[ωB97M-V//ωB97X-D3(BJ)] gas-phase dissociation MoCl5(thf)⁻ → MoCl5⁻ + THF, thf: tetrahydrofuran (remark: not checked against measurements; far from the other functionals): fragmentation energy at 0 K = 0.57 eV
[ωB97M-V//ωB97X-D3(BJ)] the gas-phase dissociation Zr(OMe)4(SMe2)⁺ → Zr(OMe)4 + Me2S⁺ (remark: not checked against measurements): fragmentation energy at 0 K = 1.08 eV
[ωB97M-V//ωB97X-D3(BJ)] the gas-phase dissociation CrO2(OEt)2⁺ → CrO2(OEt) + OEt⁺ (rearranged) (remark: not checked against measurements; the double hybrid and the other functionals disagree; the ion is at best metastable): fragmentation energy at 0 K = -0.71 eV
[ωB97M-V//ωB97X-D3(BJ)] the gas-phase dissociation MnCp(CO)2(NH3)⁺ → Mn(CO)2(NH3)⁺ + Cp (remark: not checked against measurements; the double hybrid and the other functionals disagree): fragmentation energy at 0 K = 3.12 eV
[ωB97M-V//ωB97X-D3(BJ)] gas-phase dissociation AlCl(SMe)⁺ → AlCl + SMe⁺ (rearranged) (remark: not checked against measurements): fragmentation energy at 0 K = 2.32 eV
[ωB97M-V//ωB97X-D3(BJ)] gas-phase dissociation Cu(acac)(py)⁺ → Cu(acac)⁺ + pyridine, acac: acetylacetonato, py: pyridine (remark: not checked against measurements; the double hybrid and the other functionals disagree): fragmentation energy at 0 K = 2.72 eV